{"formula": "fragmentation of adsorbed CH3NH2 into CH3 and NH2 adspecies on Si-terminated Mo3Si(110)", "xc": "harmonic transition-state theory on optB88-vdW//rev-vdW-DF2", "remark": "the same calculation in rev-vdW-DF2 missed its lab check on barriers", "log₁₀ of the forward rate constant k_f (s⁻¹) at 200 °C": -7.7, "log₁₀ of the forward rate constant k_f (s⁻¹) at 300 °C": -4.0, "log₁₀ of the forward rate constant k_f (s⁻¹) at 400 °C": -1.3, "log10 of the reverse rate constant in s⁻¹ at 300 °C, per site at unit coverages": -9.8, "log10 of the reactive sticking probability at 300 °C": -10.4}
{"formula": "outward migration of atomic hydrogen at the aluminum-terminated (110) surface of Al3Ta", "case": "hydrogen at 1.4 atoms/nm², resurfacing from the most favorable site at most 2.15 Å deep to the most favorable surface site", "xc": "r2SCAN+rVV10 on rescaled rev-vdW-DF2 geometries", "remark": "not checked against measurements", "overall electronic energy barrier (w/o ZPVE) [eV]": 0.31}
{"formula": "In-doped ZnO (P63mc, 2.08% of Zn sites substituted, 8.8×10²⁰ cm⁻³)", "case": "periodic dopants in charge state q = 0, undoped lattice parameters from r2SCAN, w/o SOC", "xc": "HSE06 on r2SCAN geometries", "remark": "not checked against measurements", "height of the Fermi level above the conduction band bottom [eV]": 1.008}
{"formula": "zinc oxide", "case": "Fe in an interstitial position", "xc": "r2SCAN", "net atomic charge of Fe from Bader analysis, defect charge state +3 [e]": 1.68, "net atomic charge of Fe from Bader analysis, defect charge state +2 [e]": 1.28, "net atomic charge of Fe from Bader analysis, defect charge state +1 [e]": 0.85}
{"formula": "amorphous TiO2 with 4.1 OH per 100 Å² of surface", "case": "reaction O-H* + Ru(tmm)(CO)3 → O-Ru(CO)3(tmm·H)* (Ru(tmm)(CO)3 = tricarbonyl(trimethylenemethane)ruthenium) at a full inhibitor layer of acetylacetone (enol) (bound by Hacac + OH* → C5H7O2* + H2O; 2.0 per nm²), less one molecule per cell,, 1.46 nm² surface unit cell", "xc": "ωB97M-V//r2SCAN+rVV10", "remark": "not checked against measurements; one patch of a glass that a learned potential made", "ΔE‡ relative to the separated reactants [eV]": 0.28, "activation energy from the adsorbed state [eV]": 1.13, "reaction energy from the separated reactants to the adsorbed products [eV]": -0.68}
{"formula": "COH* on Si-terminated PtSi(011) (setting with b < a < c)", "xc": "rev-vdW-DF2", "remark": "this method missed its lab check; the surface itself rearranges", "ΔE_f (vs. CH4(g), H2O(g), H2(g)) [eV]": 2.57}
{"formula": "Ta(NMe2)5 adsorbed on dried amorphous SiO2, with strained, exposed Si and 1.4 free OH per nm²", "case": "coverage 0.69 per nm², intact", "xc": "HSE06-D3//r2SCAN+rVV10", "remark": "the same calculation in r2SCAN+rVV10 missed its lab check; one small patch, and a learned potential made the glass; the surface is metastable, as it has a lower form; at best metastable, as a reacted form is lower in r2SCAN+rVV10", "E_slab+ads − E_slab − E_ads,free [eV]": -1.72}
{"formula": "Si44N62H26 supercell representing amorphous SiN:H with 20 at% H", "case": "reaction Si-H + HBr → Si-Br + H2 of one molecule with one Si-H bond, one bond (r = 1.48 Å) selected for low E_TS, attacked Si with r(Si–H) = 1.48 Å and r(Si–N) = 1.72/1.73/1.75 Å, leaving H CN = 1 (Si)", "xc": "r2SCAN+rVV10", "remark": "not checked against measurements; the glass is a bond-switching model", "insertion energy of the intact molecule from the gas phase to a site beside the bond in the empty glass [eV]": -0.72}
{"formula": "hydroxylated monoclinic ZrO2(-111) with 4.5×10¹⁴ bridging OH/cm², after adsorbing 6.0×10¹⁴ HCl/cm²", "case": "surface unit cell of 1.33 nm²", "xc": "r2SCAN+rVV10", "remark": "a rebuilt layer, which a real surface needn't reach; from a provisional projection", "initial-state average ICOHP of the back bonds to O left unbroken, for surface Zr that gains 1 added Cl neighbours [eV]": -3.93, "average Zr-O back-bond ICOHP after surface modification (unbroken bonds, surface Zr with 1 added Cl) [eV]": -4.02}
{"formula": "gaseous Rh(iPr-amd)⁻", "case": "quartet, anion of: (N,N'-diisopropylacetamidinato)rhodium", "xc": "ωB97X-D3(BJ)", "remark": "a ground state's spin is unsure", "Hirshfeld partial charge on rhodium [e]": -0.38, "Hirshfeld charge on the N,N'-diisopropylacetamidinato ligand [e]": -0.62, "net Hirshfeld spin population at the Rh site": 2.77, "Hirshfeld spin population on the N,N'-diisopropylacetamidinato ligand": 0.22}
{"formula": "gaseous RuF(CO)", "case": "name: carbonylfluororuthenium", "xc": "r2SCAN-D4//ωB97X-D3(BJ)", "remark": "the doublet is spin-contaminated, so the true gap may differ much", "ΔE_el(quartet → doublet) [eV]": 0.39}
{"formula": "clean Cu(111)", "case": "band of the bend of NH bonded to C and two Cu (mixed with the skeletal bend at CH bonded to two C; skeletal bend at C bonded to two C and N; the 4th highest in wavenumber of 4 such; one mode per cell) at the reacting site after the step aniline → NHPh* + H* (aniline dissociates at a bond to H), 0.9 nm² supercell", "xc": "r2SCAN+rVV10", "remark": "not checked against measurements; the product may have lower forms", "IR intensity per cell from the dynamic dipole normal to the surface [km/mol]": 0.9}
{"formula": "N vacancy near the interface of a Si3N4 layer on the polar faces of GaN", "case": "interface 2 between GaN (N face, (000-1)) and amorphous Si3N4, 4.0 Å into the Si3N4, 3 Si nearest neighbours", "xc": "HSE06", "remark": "one site in one model; a metastable level; the defect moves or rebonds away from this site; this method missed its lab check; includes rebonding", "defect level above the GaN VBM for a change of charge from 0 to -1 with atoms frozen in the initial-state geometry [eV]": 4.10, "reorganisation energy released in charge state -1 after vertical charge transition from 0 [eV]": 1.50, "defect level above the GaN VBM for a change of charge from -1 to 0 with atoms frozen in the initial-state geometry [eV]": 0.98, "reorganisation energy released in charge state 0 after vertical charge transition from -1 [eV]": 1.62, "mass-weighted atomic displacement on charge capture or emission, ΔQ (0/-1) [amu^½ Å]": 8.1}
{"formula": "B–O bond cleavage in B(OH)2-OSi(OH)3 (a borosilicate glass cluster model) by H2SO4 in aqueous solution", "case": "associative mechanism, 3 additional explicit waters, preformed etchant complex at 1 mol/L", "xc": "LC-ωPBE-D3(BJ)/SMD//B3LYP-D4", "remark": "this method missed its lab check; the change with temperature is unreliable", "log₁₀(k_TST/s⁻¹) per bond (80 °C, [preassociated etchant] = 1 M)": 2.0, "log₁₀(k_TST/s⁻¹) per bond (160 °C, [preassociated etchant] = 1 M)": 2.1}
{"formula": "Si(100)-(2×1), with one H on each dimer atom", "case": "Cl atom (bonded to Si of the surface) of reacted PCl3 (split into Cl2P (on Si) and Cl (on Si)), coverage 0.85 per nm²", "xc": "r2SCAN ΔSCF on r2SCAN+rVV10 geometries", "remark": "its lab check passed, but had no case like this; other products may be lower", "Cl 2p3/2 BE (vs. E_vac of the adsorbate-free surface, one-point calibration to experiment) [eV]": 203.95}
{"formula": "gas-phase reaction [InCl2(NH2)]2 → 2 InCl2(NH2)", "xc": "a collision-limit estimate on CCSD(T)//PBE0-D3(BJ)", "remark": "not checked against measurements", "log10 of an upper bound on the high-pressure rate constant in s⁻¹ at 200 °C": -5.8, "log10 of an upper bound on the high-pressure rate constant in s⁻¹ at 300 °C": -1.1, "log10 of an upper bound on the high-pressure rate constant in s⁻¹ at 400 °C": 2.3}
{"formula": "CaMgSi2O6 (amorphous)", "case": "reaction Mg-O + H2O → Mg-OH + H-O of one molecule with one Mg-O bond, at one 2.01 Å bond picked as typical, with the attacked Mg bonded to 6 O, and the leaving O to 1 Si, 2 Mg and 1 Ca at angles of 100°, 110° and 126° to the bond", "xc": "rev-vdW-DF2 on r2SCAN+rVV10 geometries", "remark": "barely checked against measurements; a learned potential made the glass; other bonds change too; probably about 0.2 eV too low, to judge by coupled cluster on molecules; the search is unsure in glasses with a metal; the attacked bond doesn't fully break", "E_TS (vs. free gas + empty glass) [eV]": 1.36}
{"formula": "amorphous 1:1:2 indium-gallium-zinc oxide", "case": "O atom (bonded to 2 In and 2 Zn at 1.84 to 2.12 Å), no defects, quench #2", "xc": "LAK on r2SCAN geometries", "remark": "such values missed their lab check; a learned potential made the glass", "electric quadrupole coupling constant C_Q of the O-17 nucleus [MHz]": 2.12}
{"formula": "gas-phase dissociative ionization e⁻ + InMe2Et → InMe2 + C2H5⁺ + 2 e⁻", "xc": "r2SCAN-D4//ωB97X-D3(BJ)", "remark": "not checked against measurements", "thermodynamic threshold energy at 0 K [eV]": 10.45}
{"formula": "a-InGaZnO4 (cooling rate 270 K/ps)", "case": "O atom (bonded to 1 In and 2 Ga at 1.82 to 2.09 Å), no defects, quench #1", "xc": "r2SCAN", "remark": "such values missed their lab check; a learned potential made the glass", "electric quadrupole coupling constant C_Q of the O-17 nucleus [MHz]": 4.77, "EFG asymmetry parameter η": 0.21}
{"formula": "gallium nitride", "case": "N-on-Ga antisite defect, spin state with total moment 0 μB for defect charge 0 and 1 μB for defect charge -1, metastable form of the defect at charge 0", "xc": "r2SCAN + one-dimensional multiphonon theory with HSE06 coupling", "remark": "from an extrapolated curve; other routes probably dominate; depends on where the coupling is taken; such values missed their lab check badly, and real capture can be far faster", "hole capture cross-section σ_p at 300 K via direct multiphonon emission, defect charge q = -1 before capture [cm²]": 2e-17}
{"formula": "rearranged form of amorphous Si3N4 with F and NH, after replacing 3.4 N per nm² by 3 F each", "case": "surface unit cell of 1.16 nm²", "xc": "HSE06//r2SCAN+rVV10", "remark": "a rebuilt layer, which a real surface needn't reach; one patch of a glass that a learned potential made", "change in the vacuum level from the unmodified surface, with potentials aligned deep in the slab [eV]": 0.75}
{"formula": "fcc iridium (110) surface with 15.1 oxygen atoms per square nanometer, deposited at random sites and annealed", "case": "ensemble average over 2 supercells, each 125 Å² in surface area", "xc": "PBEsol + SOC + Boltzmann transport", "remark": "the same calculation in r2SCAN missed its lab check", "degree of diffuse electron scattering, 1 - p (0 when purely specular)": 0.887, "thickness-normalized surface resistivity contribution, Δρ·t per surface, thick film, current-direction average [μΩ cm nm]": 6.52, "(ρ − ρ_bulk)·d per surface of a thick film, current parallel to [1-10] [μΩ cm nm]": 5.27, "(ρ − ρ_bulk)·d per surface of a thick film, current parallel to [001] [μΩ cm nm]": 7.77}
{"formula": "a-Ga2O3", "case": "Ga atom (bonded to 4 O; 3.72 Å from the defect) at an O vacancy holding one H (charge +1; as H on metal; the missing O was bonded to 3 Ga; nearest metals Ga at 1.7 Å, Ga at 1.9 Å, Ga at 2.1 Å, Ga at 3.3 Å and Ga at 3.4 Å)", "xc": "r2SCAN", "remark": "such values missed their lab check; a learned potential made the glass", "⁷¹Ga NMR quadrupolar coupling parameter C_Q [MHz]": 30.4, "EFG asymmetry parameter η": 0.26}